First-principles data

C₁₄H₁₈Cl₂HgN₂ (#117)
functional: r2SCAN+rVV10
occupation n_2p per N atom: 3.4
centroid of the occupied N 2p PDOS (E_VBM = 0): -4.63 eV
occupation n_1s per H atom: 0.7
centroid of the occupied H 1s PDOS (E_VBM = 0): -5.33 eV
occupation n_5d per Hg atom: 9.9
centroid of the occupied Hg 5d PDOS (E_VBM = 0): -5.06 eV

Cr₂P₅O₁₅ (#13)
functional: r2SCAN+U
occupation n_3d per Cr atom: 4.1
centroid of the occupied Cr 3d PDOS (E_VBM = 0): -3.44 eV
occupation n_3p per P atom: 0.9
centroid of the occupied P 3p PDOS (E_VBM = 0): -8.28 eV
occupation n_2p per O atom: 4.7
centroid of the occupied O 2p PDOS (E_VBM = 0): -6.16 eV